According to LDA, Au₃Pd₂In [P6̄m2] has a density of states within about 0.2 eV of the Fermi level of 0.408 states/eV per atom.
According to HSE06, TiV3C2 [P3m1] has a density of states within about 0.2 eV of the Fermi level of 0.490 states/eV per atom.
According to PBEsol+SOC, RuPt [R3̄m] has a density of states within about 0.2 eV of the Fermi level of 0.987 states/eV per atom.
At the optB86b-vdW level, 1T-NbTe2 [P-3m1] (at 1 GPa) shows a density of states within about 0.2 eV of the Fermi level of 0.683 states/eV per atom and a mean Fermi velocity of 4.342 10⁵ m/s.
According to HSE06, Hf₂ZnN [P6₃/mmc] has a density of states within about 0.2 eV of the Fermi level of 0.278 states/eV per atom.
According to PBEsol, Hf₂Zr₂CN₃ [P4/mmm] (same cell size and shape as Hf₂Nb₂CN₃) has a density of states within about 0.2 eV of the Fermi level of 0.258 states/eV per atom.
According to PBEsol, L21 TaNi₂Al (same cell size and shape as TaNi₂Ga) has a density of states within about 0.2 eV of the Fermi level of 0.574 states/eV per atom, a mean Fermi velocity of 3.524 10⁵ m/s and a largest spin moment on one atom of 0.000 μB.
According to WC, Mo₂Ru₄CuAl [R3̄m] has a density of states within about 0.2 eV of the Fermi level of 0.290 states/eV per atom.
According to HSE03, Rh₂Ni₂Mg₃In [Fmmm] (+3% (100) biaxial strain, out-of-plane dimension fixed) has a density of states within about 0.2 eV of the Fermi level of 0.207 states/eV per atom, an energy relative to the unstrained cell of 21.30 meV/atom and a mean in-plane stress, positive in tension of 7.305 GPa.
At the LDA level, KMoCl₆ [R3̄] shows a density of states within about 0.2 eV of the Fermi level of 0.666 states/eV per atom, a spin polarisation near the Fermi level of 90.14 % and a largest spin moment on one atom of 0.782 μB.
At the HISS level, NbPtAl₂ [P4/mmm] (+1.5% strain along [001], no Poisson relaxation) shows a density of states within about 0.2 eV of the Fermi level of 0.345 states/eV per atom and a mean Fermi velocity of 5.503 10⁵ m/s.
According to r2SCAN+SOC, CaMg₆Sc [P6̄m2] has a density of states within about 0.2 eV of the Fermi level of 0.740 states/eV per atom.
According to HISS, PtAuBi3 [P21/m] (on the lattice of NiAuBi3) has a density of states within about 0.2 eV of the Fermi level of 0.343 states/eV per atom.
According to r2SCAN, NbRh₄Al₅ [P4/mmm] (same cell size and shape as NbNi₄Al₅) has a density of states within about 0.2 eV of the Fermi level of 0.261 states/eV per atom.
At the HSE06 level, LaZnAl₃ [I4̄m2] (same cell size and shape as LaZnGa₃) shows a density of states within about 0.2 eV of the Fermi level of 0.191 states/eV per atom.
According to HSE06, Al2PAs [R-3m] (+1.6% biaxial strain in the (0001) plane) has a density of states within about 0.2 eV of the Fermi level of 0.255 states/eV per atom, an energy relative to the unstrained cell of 5.372 meV/atom and a mean in-plane stress, positive in tension of 2.837 GPa.
At the optB86b-vdW level, orthorhombic ruthenium diboride (biaxially strained by -0.5% in the (010) plane) shows a density of states within about 0.2 eV of the Fermi level of 0.213 states/eV per atom, an energy relative to the unstrained cell of 0.924 meV/atom and a mean in-plane stress, positive in tension of -3.109 GPa.
At the BLYP level, Mg₆CuAg [I4/mmm] shows a density of states within about 0.2 eV of the Fermi level of 0.337 states/eV per atom.
At the r2SCAN level, In₂Al₂PSb₃ [R3m] (biaxially strained by -2% in the (0001) plane) shows a density of states within about 0.2 eV of the Fermi level of 0.032 states/eV per atom, an energy relative to the unstrained cell of 8.378 meV/atom and a mean in-plane stress, positive in tension of -2.322 GPa.
According to r2SCAN+rVV10, Ti2ZnN [P63/mmc] (+2.4% uniaxial strain along [1-100], other dimensions held) has a density of states within about 0.2 eV of the Fermi level of 0.460 states/eV per atom, an energy relative to the unstrained cell of 6.969 meV/atom and a uniaxial stress, positive in tension of 7.308 GPa.
At the LDA (VWN) level, ditantalum silicide (Ta₂Si) [I4/mcm] (+1.2% axial strain in the [100] direction) shows a density of states within about 0.2 eV of the Fermi level of 0.573 states/eV per atom.
According to SCAN+rVV10, ZrRuZn [P-62m] has a density of states within about 0.2 eV of the Fermi level of 0.674 states/eV per atom.
At the HISS level, LaNiSn [P4/nmm] shows a density of states within about 0.2 eV of the Fermi level of 0.448 states/eV per atom.
According to optPBE-vdW, ZrPSe [Immm] has a density of states within about 0.2 eV of the Fermi level of 0.184 states/eV per atom.